Calculated properties

Formula	Symmetry	Functional	Onset of direct absorption at 1 per μm [eV]	Theoretical onset above band gap [eV]	Onset of direct absorption at 10 per μm [eV]	Direct absorption at 589 nm [per μm]	Efficiency of an ideal solar cell 0.5 μm thick by direct absorption [%]
Ag2MgPdF6	C2/m	r2SCAN shifted to the HSE06 gap	3.29	0.07	3.35	0.00	2.2